Simulation summary

InGaZnO₄ (amorphous, quench rate = 270 K/ps), O atom (bonded to 1 In, 1 Ga and 1 Zn at 1.85 to 2.07 Å), defect-free, quenched sample 5 by LAK on r2SCAN geometries (remark: such values missed their lab check; a learned potential made the glass) -> quadrupole coupling C_Q of ¹⁷O 4.10 MHz